First-principles data

r²SCAN predicts that S2SnV (R-3m) has a sizes of spin moments (with spin-orbit coupling, V) of 1.47 μB.
r²SCAN gives B2Ru5TiV2 (P4/mbm) a formation energy of -0.47 eV/atom.